Simulation summary

Calculations on Al0.67Si0.27Zr0.06O1.67 glass with r²SCAN+rVV10 (remark: a learned potential made the glass) yield a mass density ρm of 3.08 g/cc. Calculations on BNH glass (atomic ratio B:N:H = 46:27:27, 2.744 g/cc) with r²SCAN+rVV10 (remark: a learned potential made the glass; the glass is under strong stress; this method failed its lab check; its conductivities tend to be low) yield a κAF(600 K) of 2.74 W/mK. Calculations on Zr0.57Ta0.43O2.21 glass with r²SCAN+rVV10 (remark: a learned potential made the glass) yield a high-frequency relative permittivity (ε∞) of 4.58 and a static dielectric constant of 21.5. Calculations on Sn0.74Zn0.17Ge0.09O1.83 glass with r²SCAN+rVV10 (remark: a learned potential made the glass) yield a mass density ρm of 6.25 g/cc. Calculations on Fe_i in aluminum-oxygen glass (40 at.% Al and 60 at.% O) (mean over sites) with HSE06 (remark: this method missed its lab check; a learned potential made the glass; often inside a band) yield a vertical CTL (+2 → +3) vs. VBM of -0.46 eV and an E_CBM − ε_vert(+2→+3) of 5.92 eV. With r²SCAN+rVV10, we obtain for Se0.59As0.41 glass (remark: a learned potential made the glass; this method failed its lab check; its conductivities tend to be low) a diffuson thermal conductivity (Allen-Feldman) at 300 K of 0.158 W/mK and an α(300 K) of 0.115 mm²/s. With r2SCAN, we obtain for Zr0.57Ir0.26Ta0.17 glass (remark: a learned potential made the glass) a constant-volume specific heat (harmonic approximation, 500 K) of 0.185 J/(g K) and a constant-volume specific heat (harmonic approximation, 600 K) of 0.186 J/(g K). With r2SCAN, we obtain for amorphous In72Zn22W6 oxide (remark: a learned potential made the glass) a static dielectric constant of 16.492.